Calculated properties

compound & case & theory & remark & result \\
\hline
Al in place of W at the WSi$_2$(110) (tetragonal) / TiN(111) (N-terminated) coincidence interface & on the most loosely packed W site, 0.71 nm²/solute, 4:9 matched surface cells, rotated 0.2°, TiN strained by 1.2%/0.4% & DFT (r2SCAN) & not checked against measurements; an idealized interface, with no sites tried inside the TiN & segregation energy from a substitutional site in bulk WSi2 (negative if bound) -0.19 eV \\
Co on the Si site at the (114)[1-10] symmetric tilt grain boundary in C11b WSi$_2$ & substitutional at the most compressed Si site, one solute per 0.82 nm² & DFT (r2SCAN) & not checked against measurements; may not be fully relaxed & segregation energy from a substitutional site in bulk WSi2 (negative if bound) -0.87 eV \\
B substituting for Si at the coincidence interface of tetragonal WSi2(110) with Si-terminated 3C-SiC(111) & one solute atom per 0.71 nm², matched at 4:9 surface cells, rotated by 0.2°, SiC strained by -1.7% and -2.5% & DFT (r2SCAN) & not checked against measurements; an idealized interface, with no sites tried inside the SiC & segregation energy from a substitutional site in bulk WSi2 (negative if bound) (most stable site) 0.09 eV \\